| compound | space group | theory | result |
|---|---|---|---|
| Sn₃AlMn₂Si₃ | I4/mmm | r²SCAN | net magnetic moment μ 0.00 μB/atom |
| Sr₄Y₂Se₁₂P₂ | P2₁ | r²SCAN | net magnetic moment μ 0.00 μB/atom |
| Pd5Ag2Si3 | P-1 | r²SCAN | formation energy -0.48 eV atom⁻¹ |
| Sn₄Ge | Imma | r²SCAN | net magnetic moment μ 0.00 μB/atom |